Simulation summary

When Ti2GeN (P63/mmc) is calculated with DFT (PBEsol), the density is 6.07 g/cm³ and the states at Fermi level is 0.50 per eV per atom. We ran r2SCAN meta-GGA on Hg2GeS4 (Pmn21) and found that its density is 5.73 g/cm³, its energy above competing phases is 13 meV/atom and its cohesive energy is 2.67 eV/atom. We ran r2SCAN meta-GGA on potassium copper thorium sulfide (KCuThS3) (Cmcm) and found that its density is 4.75 g/cm³, its energy above competing phases is -28 meV/atom and its cohesive energy is 4.95 eV/atom. When Hg2SbF6 (Cmmm) is calculated with r2SCAN+rVV10, the density is 6.88 g/cm³, the cohesive energy is 3.10 eV/atom and the states at Fermi level is 0.048 per eV per atom.